CsPSeS2 in Immm / r²SCAN+rVV10 / average frequency weighted by the Cs partial VDOS: 59 cm-1 / average frequency weighted by the P partial VDOS: 389 cm-1 / average frequency weighted by the Se partial VDOS: 139 cm-1 / average frequency weighted by the S partial VDOS: 217 cm-1
LaAuSn in P63mc / r2SCAN / average frequency weighted by the La partial VDOS: 100 cm-1 / average frequency weighted by the Au partial VDOS: 66 cm-1 / average frequency weighted by the Sn partial VDOS: 120 cm-1
Ca2PdO4 in #55 / r2SCAN / average frequency weighted by the Ca partial VDOS: 242 cm-1 / average frequency weighted by the Pd partial VDOS: 250 cm-1 / average frequency weighted by the O partial VDOS: 425 cm-1
orthorhombic SrCuO2 / r2SCAN / average frequency weighted by the Sr partial VDOS: 145 cm-1 / average frequency weighted by the Cu partial VDOS: 226 cm-1 / average frequency weighted by the O partial VDOS: 373 cm-1
Ag2P2O7 in #15 / r2SCAN / average frequency weighted by the Ag partial VDOS: 142 cm-1 / average frequency weighted by the P partial VDOS: 606 cm-1 / average frequency weighted by the O partial VDOS: 500 cm-1
Cs2Ni3Se4 in #69 / r²SCAN+rVV10 / average frequency weighted by the Cs partial VDOS: 64 cm-1 / average frequency weighted by the Ni partial VDOS: 197 cm-1 / average frequency weighted by the Se partial VDOS: 157 cm-1
CaIn2O4 in #62 / r2SCAN / average frequency weighted by the Ca partial VDOS: 206 cm-1 / average frequency weighted by the In partial VDOS: 178 cm-1 / average frequency weighted by the O partial VDOS: 401 cm-1
Mg2PdO4 in #74 / r2SCAN / average frequency weighted by the Mg partial VDOS: 345 cm-1 / average frequency weighted by the Pd partial VDOS: 269 cm-1 / average frequency weighted by the O partial VDOS: 475 cm-1
RuSi2 in #64 / r2SCAN / average frequency weighted by the Ru partial VDOS: 220 cm-1 / average frequency weighted by the Si partial VDOS: 343 cm-1
SrNiSi3 in #107 / r2SCAN / average frequency weighted by the Sr partial VDOS: 142 cm-1 / average frequency weighted by the Ni partial VDOS: 200 cm-1 / average frequency weighted by the Si partial VDOS: 253 cm-1
Na2[B(OH)4]Cl in P4/nmm / r2SCAN / average frequency weighted by the Na partial VDOS: 177 cm-1 / average frequency weighted by the H partial VDOS: 1721 cm-1 / average frequency weighted by the B partial VDOS: 850 cm-1 / average frequency weighted by the O partial VDOS: 471 cm-1 / average frequency weighted by the Cl partial VDOS: 150 cm-1
FeGaRuO6 in P-31c / r²SCAN+U / ⟨ωph⟩: 370 cm-1 / first-moment Debye temperature: 709 K / largest gap in the phonon spectrum: 33 cm-1 / zero-point energy correction: 68.7 meV per atom / gravimetric heat capacity at constant volume (298 K): 0.526 J/g·K
K2LiCdCl5 in #36 / r²SCAN+rVV10 / average frequency weighted by the K partial VDOS: 116 cm-1 / average frequency weighted by the Li partial VDOS: 323 cm-1 / average frequency weighted by the Cd partial VDOS: 97 cm-1 / average frequency weighted by the Cl partial VDOS: 148 cm-1
Pt2AlCrO8 in #71 / r2SCAN / average frequency weighted by the Pt partial VDOS: 218 cm-1 / average frequency weighted by the Al partial VDOS: 374 cm-1 / average frequency weighted by the Cr partial VDOS: 314 cm-1 / average frequency weighted by the O partial VDOS: 514 cm-1
BiMg2MnO6 in #146 / r²SCAN+U / average frequency weighted by the Bi partial VDOS: 121 cm-1 / average frequency weighted by the Mg partial VDOS: 327 cm-1 / average frequency weighted by the Mn partial VDOS: 317 cm-1 / average frequency weighted by the O partial VDOS: 414 cm-1
BaHCl in #129 / r2SCAN / average frequency weighted by the Ba partial VDOS: 90 cm-1 / average frequency weighted by the H partial VDOS: 794 cm-1 / average frequency weighted by the Cl partial VDOS: 133 cm-1
Ca(ClO2)2 in #68 / r²SCAN+rVV10 / average frequency weighted by the Ca partial VDOS: 211 cm-1 / average frequency weighted by the Cl partial VDOS: 323 cm-1 / average frequency weighted by the O partial VDOS: 384 cm-1
Cs2FeO4 in Pnma / r²SCAN+U / average frequency weighted by the Cs partial VDOS: 62 cm-1 / average frequency weighted by the Fe partial VDOS: 369 cm-1 / average frequency weighted by the O partial VDOS: 381 cm-1
Ca(NH3)2(BH4)2 in #60 / r²SCAN+rVV10 / average frequency weighted by the Ca partial VDOS: 173 cm-1 / average frequency weighted by the B partial VDOS: 570 cm-1 / average frequency weighted by the N partial VDOS: 503 cm-1 / average frequency weighted by the H partial VDOS: 1461 cm-1
Zr3Fe in #12 / r2SCAN / average frequency weighted by the Zr partial VDOS: 132 cm-1 / average frequency weighted by the Fe partial VDOS: 160 cm-1
Ca2SnMoO6 in P21/c / r2SCAN / average frequency weighted by the Ca partial VDOS: 212 cm-1 / average frequency weighted by the Sn partial VDOS: 214 cm-1 / average frequency weighted by the Mo partial VDOS: 246 cm-1 / average frequency weighted by the O partial VDOS: 409 cm-1
C10H10Cl4MnN2 in #15 / r²SCAN+rVV10 / average frequency weighted by the N partial VDOS: 799 cm-1 / average frequency weighted by the H partial VDOS: 1684 cm-1 / average frequency weighted by the Mn partial VDOS: 142 cm-1 / average frequency weighted by the C partial VDOS: 870 cm-1 / average frequency weighted by the Cl partial VDOS: 144 cm-1
Fr2TcF6 in #164 / r2SCAN / average frequency weighted by the Fr partial VDOS: 48 cm-1 / average frequency weighted by the Tc partial VDOS: 260 cm-1 / average frequency weighted by the F partial VDOS: 276 cm-1
AgCrSnSe4 in #74 / r2SCAN / average frequency weighted by the Ag partial VDOS: 85 cm-1 / average frequency weighted by the Cr partial VDOS: 213 cm-1 / average frequency weighted by the Sn partial VDOS: 126 cm-1 / average frequency weighted by the Se partial VDOS: 151 cm-1
YCl4 in C2/m / r²SCAN+rVV10 / average frequency weighted by the Y partial VDOS: 152 cm-1 / average frequency weighted by the Cl partial VDOS: 158 cm-1
Ag2HgSnTe2S2 in #5 / r²SCAN+rVV10 / ⟨ωph⟩: 127 cm-1 / first-moment Debye temperature: 243 K / largest gap in the phonon spectrum: 56 cm-1 / zero-point energy correction: 23.6 meV per atom / gravimetric heat capacity at constant volume (298 K): 0.223 J/g·K
MgCl2·2H2O in C2/m / r²SCAN+rVV10 / average frequency weighted by the Mg partial VDOS: 270 cm-1 / average frequency weighted by the O partial VDOS: 392 cm-1 / average frequency weighted by the H partial VDOS: 1628 cm-1 / average frequency weighted by the Cl partial VDOS: 164 cm-1
CrPSeS3 in C2/m / r²SCAN+rVV10 / average frequency weighted by the Cr partial VDOS: 232 cm-1 / average frequency weighted by the P partial VDOS: 391 cm-1 / average frequency weighted by the Se partial VDOS: 165 cm-1 / average frequency weighted by the S partial VDOS: 256 cm-1
Ga2Te3 in #44 / r²SCAN+rVV10 / average frequency weighted by the Ga partial VDOS: 160 cm-1 / average frequency weighted by the Te partial VDOS: 103 cm-1
HfP2 in #62 / r2SCAN / ⟨ωph⟩: 235 cm-1 / first-moment Debye temperature: 451 K / largest gap in the phonon spectrum: 28 cm-1 / zero-point energy correction: 43.7 meV per atom / gravimetric heat capacity at constant volume (298 K): 0.276 J/g·K
Y4RuCd in #216 / r2SCAN / average frequency weighted by the Y partial VDOS: 116 cm-1 / average frequency weighted by the Ru partial VDOS: 97 cm-1 / average frequency weighted by the Cd partial VDOS: 87 cm-1
Ga2Se2S in Cc / r2SCAN / average frequency weighted by the Ga partial VDOS: 175 cm-1 / average frequency weighted by the Se partial VDOS: 155 cm-1 / average frequency weighted by the S partial VDOS: 240 cm-1